DFT results

r2SCAN meta-GGA run on SrPtGa3 (I4mm) finished: L* (CIELAB colour) = 87, CIELAB a* = -2, CIELAB b* = 9, chroma C* = 9
r2SCAN+U run on K3AgNi2Cl9 (P-3m1) finished: ΔEf = -1.39 eV per atom
r2SCAN+rVV10 run on Y2SnAs (Cmcm) finished: bulk elastic modulus = 76 GPa
r2SCAN meta-GGA run on Y4GePS2 (P2/m) (remark: metallic, and in good metals electrons carry most of the heat) finished: Pugh's ductility index (B/G) = 1.44, compressional wave velocity = 5.84 km s⁻¹, transverse speed of sound = 3.50 km s⁻¹, mean sound velocity vm = 3.88 km s⁻¹, Debye temperature (ΘD) = 407 K, minimal lattice thermal conductivity (k_min) = 0.89 W/m·K
r2SCAN meta-GGA run on hexagonal LaCuGe (P6_3/mmc) finished: ΔEf = -0.74 eV per atom
r2SCAN meta-GGA run on orthorhombic RaMg2S3 (Immm) finished: electron effective mass m* = 0.46 m_e
r2SCAN meta-GGA run on orthorhombic Fe4ZnAl (Cmcm) finished: average partial charge on iron by Bader partitioning = -0.26 e, average partial charge on zinc by Bader partitioning = -0.31 e, average partial charge on aluminum by Bader partitioning = 1.33 e
r2SCAN meta-GGA run on tetragonal Mn5Si (P4/mmm) finished: density of states at the Fermi level = 0.56 per eV per atom
r2SCAN+rVV10 run on rhombohedral C12H24INaO6 (R-3) finished: electron effective mass m* = 1.10 m_e
r2SCAN+U run on Mn3Cr3O8 (C2/m) finished: ⟨V_Bader⟩(Mn) = 10.5 Å3, ⟨V_Bader⟩(Cr) = 7.8 Å3, ⟨V_Bader⟩(O) = 12.2 Å3
r2SCAN+rVV10 run on rhombohedral La5Y3P8 (R-3m) finished: density of states at the Fermi level = 0.043 per eV per atom
r2SCAN meta-GGA run on tetragonal La3Ni2Ru (P4/mmm) finished: La–Ni nearest-neighbor distance = 3.02 Å, La–Ru nearest-neighbor distance = 3.06 Å
r2SCAN meta-GGA run on rhombohedral Cs2PaTe3O12 (R-3m) finished: ε2^inter(3 eV) = 1.4, ε2^inter(5 eV) = 2.0
r2SCAN meta-GGA run on tetragonal Ba2NF (I4_1/amd) finished: Ba–N nearest-neighbor distance = 2.65 Å, Ba–F nearest-neighbor distance = 2.85 Å
r2SCAN meta-GGA run on cubic Mo3PdN (Pm-3m) finished: ε2^inter(0.5 eV) = 74, ε2^inter(0.75 eV) = 66, ε2^inter(1 eV) = 47, ε2^inter(1.25 eV) = 39, ε2^inter(1.5 eV) = 26, ε2^inter(2 eV) = 23
r2SCAN meta-GGA run on tetragonal Hf2Ru5AlB2 (P4/mbm) finished: ρλ product along the least favorable axis = 23.0 ×10⁻¹⁶ Ω m²
r2SCAN meta-GGA run on monoclinic Ca8Mg2Pd (C2/m) finished: Ca–Pd nearest-neighbor distance = 2.87 Å, Ca–Mg nearest-neighbor distance = 3.37 Å
r2SCAN meta-GGA run on orthorhombic ordered Hf1.5Zr0.5Si (Fmm2) finished: ε2^inter(0.5 eV) = 49, ε2^inter(0.75 eV) = 30, ε2^inter(1 eV) = 26, ε2^inter(1.25 eV) = 23, ε2^inter(1.5 eV) = 22, ε2^inter(2 eV) = 18
r2SCAN meta-GGA run on monoclinic Zr2Ni6Si (C2/m) finished: ε2^inter(3 eV) = 16, ε2^inter(5 eV) = 8.7
r2SCAN meta-GGA run on orthorhombic LuIrGe (Pnma) finished: plasma frequency = 2.47 eV, rms electron group velocity at EF = 3.88 ×10⁵ m/s, λ × ρ0 = 33.7 ×10⁻¹⁶ Ω m², minimum plasma frequency = 1.93 eV, Drude plasma energy (maximum over directions) = 2.72 eV, resistivity–mean free path product along the best axis = 27.3 ×10⁻¹⁶ Ω m²
r2SCAN+rVV10 shifted to the HSE06 gap run on monoclinic Cs2RbInO3 (C2/m) finished: zero-frequency electronic refractive index = 1.81, ion-clamped dielectric constant = 3.26, real part of the complex refractive index at 589 nm = 1.85, Δn(λ → ∞) = 0.048, birefringence at 589 nm = 0.056, Abbe number (νd) = 25
HSE06 hybrid DFT run on Tl3Er3ZrSe8 (R-3m) (remark: 4f levels left out) finished: calculated smallest direct gap = 1.21 eV, calculated band gap including spin-orbit coupling = 1.15 eV, calculated smallest same-k valence-to-conduction gap with SOC = 1.15 eV
r2SCAN meta-GGA run on tetragonal Li2TcO4 (I-42d) finished: ΔEf = -1.87 eV per atom
r2SCAN+U run on tetragonal Tl3V2F7 (I4/mmm) finished: electron DOS mass mde = 2.4 m_e, electron effective density of states (Nc) at 300 K = 9.4e+19 cm⁻³, energy separation to the next conduction band of the same spin = 0.00 eV, hole density-of-states effective mass = 49 m_e, effective DOS Nv (T = 300 K) = 8.6e+21 cm⁻³, VB1–VB2 splitting in the spin channel of the VBM = 0.00 eV